{"formula": "orthorhombic La-Mg-Cu-Ag compound La2Mg4CuAg", "sg": "Amm2", "xc": "DFT-r2SCAN", "number of electrons in occupied 4d states per Ag atom": 9.8, "occupied Ag 4d band centre relative to EF [eV]": -5.57}
{"formula": "K2Ba2US6", "sg": "C2/m", "xc": "r2SCAN+rVV10 shifted to the HSE06 gap", "calculated optical absorption onset relative to Eg [eV]": 0.37, "threshold energy for direct absorption of 10 per micrometer [eV]": 2.84, "direct-transition absorption coefficient α(589 nm) [per μm]": 0.00, "ideal solar cell efficiency for a 0.5 μm thick absorber with direct absorption only [%]": 7.5}
{"formula": "MgIr4Sn6", "sg": "I-42m", "xc": "DFT-r2SCAN", "G [GPa]": 63.5, "Young's modulus E [GPa]": 165, "Poisson ratio (ν)": 0.30, "calculated density [g/cm^3]": 10.8, "B [GPa]": 134, "AU": 0.29}
{"formula": "TiTaCu2Si4", "sg": "P4mm", "xc": "DFT-r2SCAN", "elastic constant C11 [GPa]": 294, "elastic constant C12 [GPa]": 121, "elastic constant C13 [GPa]": 98.7, "elastic constant C33 [GPa]": 243, "elastic constant C44 [GPa]": 133, "elastic constant C66 [GPa]": 146}
{"formula": "rhombohedral strontium gallium iodide SrGa2I6", "sg": "R3", "xc": "r2SCAN+rVV10", "cell volume per atom [Å3/atom]": 41.4}
{"formula": "cubic barium iron titanium oxide Ba2FeTiO6", "sg": "Fm-3m", "xc": "r2SCAN + spin-orbit coupling", "magnetic anisotropy energy density [MJ/m³]": -0.011, "E_MAE [meV per magnetic atom]": -0.0087, "net spin magnetization [T]": 0.37}
{"formula": "triclinic scandium molybdenum sulfide ScMo6S8", "sg": "P1", "xc": "DFT-r2SCAN", "G [GPa]": 30.9, "Young's modulus E [GPa]": 82.5, "Poisson ratio (ν)": 0.34, "calculated density [g/cm^3]": 5.24, "B [GPa]": 79.9, "AU": 3.3}
{"formula": "tetragonal Ni-Rh-Ga compound Ni4Rh4Ga", "sg": "I4/mmm", "xc": "DFT-r2SCAN", "N(EF) [per eV per atom]": 1.26}
{"formula": "hexagonal gallium phosphite", "sg": "P63/m", "xc": "DFT-r2SCAN", "heat of formation [eV per atom]": -1.84}
{"formula": "C16H24CaN6O10S4", "sg": "P-1", "xc": "r2SCAN+rVV10 shifted to the HSE06 gap", "real part of the refractive index at 589 nm with the electric field 15° off the a axis": 1.59, "refractive index at 589 nm at 9° to the c axis": 1.84, "n(589 nm) at 33° from the b axis": 2.24}
{"formula": "hexagonal ordered LaI1.5Cl1.5", "sg": "P-6", "xc": "r2SCAN+rVV10", "number of electrons in occupied 5d states per La atom": 1.7, "number of electrons in occupied 4f states per La atom": 0.2, "occupied La 4f band centre relative to the VBM [eV]": -1.43, "number of electrons in occupied 5p states per I atom": 5.2, "occupied I 5p band centre relative to the VBM [eV]": -1.16, "number of electrons in occupied 3p states per Cl atom": 5.4}
{"formula": "tetragonal V-Ir-Pt compound V2Ir9Pt", "sg": "P4/mmm", "xc": "DFT-r2SCAN", "elastic constant C11 [GPa]": 552, "elastic constant C12 [GPa]": 248, "elastic constant C13 [GPa]": 236, "elastic constant C33 [GPa]": 561, "elastic constant C44 [GPa]": 236, "elastic constant C66 [GPa]": 276}